First-principles data

Formula & Space group & System & Method & Lattice constant a [Å] & Lattice constant b [Å] & Lattice constant c [Å] & Density [g/cm³] & Mean distance to the nearest neighbour [Å] & Shortest distance from Sc to its first shell of neighbours [Å] \\
\hline
orthorhombic Sc₂AlN₃ & Immm, No. 71 & +1% biaxial strain in the (001) plane & r²SCAN & 3.098 & 4.481 & 9.154 & 4.154 & 2.137 & 2.172 \\